First-principles data

* spinel cadmium indium oxide: DFT-PBE (remark: doubtful) static permittivity 11.8
* aluminium antimonide: DFT-PBEsol static permittivity 13.3 [expt.: static permittivity = 11 (300 K)]